Computed values

r2SCAN meta-GGA gives substitutional Sc at the Σ5(310)[001] symmetric tilt grain boundary in fcc Cu (Sc boundary coverage Γ = 1/(0.20 nm²), extension normal to the boundary at 0 K with the in-plane lattice clamped, bicrystal with 40 sites, least width 3.6 Å and 12 Å between adjacent boundaries, its length with clean boundaries defining zero strain) a distance between the Cu-Cu neighbours that the load stretches most (at 0% strain) of 2.45 Å and a radius of the largest void, to the nearest nucleus (at 0% strain) of 2.0 Å.